Simulation summary

Task: estimate the phonons alone in r2SCAN, at 300 K result for Ga3Ta2Zr3C (P63/mcm).
Answer: electronic mean free path ℓ at T = 300 K calculated with r²SCAN 3.0 nm